At the RPBE ΔSCF on r2SCAN+rVV10 geometries level, a Nb atom (in Cl4Nb; bonded to 4 Cl, and to 3 Rh of the surface) of reacted NbCl5 (split into Cl4Nb (on Rh) and Cl (on Rh)) on bare Rh(111) slab (coverage 1.01 per nm²) (remark: its lab check passed, but had no case like this; its calibration, in a metal, may not carry over; other products may be lower; less sure for a transition metal in a compound) shows a Nb 3d5/2 binding energy (referenced to the Fermi level, calibrated to one measured line) of 204.48 eV.
According to RPBE ΔSCF on r2SCAN+rVV10 geometries, a Nb atom (bonded to 5 O) of gaseous pentaethoxoniobium (Nb(OEt)5) (isolated molecule) (remark: its lab check passed, but lacked some of these elements; its calibration, in a metal, may not carry over; less sure for a transition metal in a compound) has a Nb 3d5/2 core ionization energy (vacuum-level reference, calibrated using one measured peak) of 211.63 eV.